First-principles data

3C-carborundum [F-43m, no. 216], Be-on-Si substitution, charge state -2, free-carrier scattering neglected | r2SCAN + T-matrix and Boltzmann transport (remark: this method missed its lab check on dopants that give free carriers; the defect's scattering is probably a little low; the change in the bonds probably reaches beyond the atoms calculated) | n_defect for a 10% reduction in κL at 300 K: 3.3e+19 per cm³ | n_defect for a 50% reduction in κL at 300 K: 6e+20 per cm³
AlN (aluminium nitride), Bi-on-Al substitution, charge state +2, free-carrier scattering neglected, directionally averaged | PBEsol (partly with r2SCAN force constants) + T-matrix and Boltzmann transport (remark: the same calculation in r2SCAN missed its lab check on dopants that give free carriers; the defect's scattering is probably a little low; from a small supercell, whose images affect the defect strongly) | n_defect for a 10% reduction in κL at 300 K: 1.3e+18 per cm³ | n_defect for a 50% reduction in κL at 300 K: 3.5e+19 per cm³